Calculated properties

| formula | system | functional | remark | log10 of the unblocked reaction probability per gas-surface encounter at 300 °C (no blocking by the layer) |
|---|---|---|---|---|
| the reaction Mo(CH2CHCH2)Cp(CO)2* → Mo(CH2CHCH2)(CO)2* + (Cp)* on Mo(110) precovered with 1.7 (Cp) per nm² | 1.75 nm² cell | harmonic transition-state theory on optB88-vdW//rev-vdW-DF2 | the same calculation in rev-vdW-DF2 missed its lab check on clean surfaces' barriers; a lower path may have been missed; only an estimate, as no saddle converged; may be too fast, as any rise to the separated fragments isn't counted; DFT didn't follow the whole path | 0.0 |
| the reaction Ru(EtCp)2* → Ru(cyclo[C(CHCH3)CHCHCHCH])(EtCp)* + H* on Ru(0001) precovered with 7.5 O per nm² | 1.59 nm² cell | harmonic transition-state theory on optB88-vdW//rev-vdW-DF2 | the same calculation in rev-vdW-DF2 missed its lab check on clean surfaces' barriers; the barrier may be too high, as the path starts above the reactants' lowest state; any barrier to entering the layer is left out; may be too fast, as any rise to the separated fragments isn't counted | -0.2 |